First-principles data

Compound & Space group & System & Method & Remark & Density of states within about 0.2 eV of the Fermi level [states/eV per atom] \\
\hline
trigonal Mg$_2$Sb$_3$ & #164 & (11-20) surface plane, t$_{film}$ = 9.6 Å & PBE+D3(BJ) & doubtful & 0.123 \\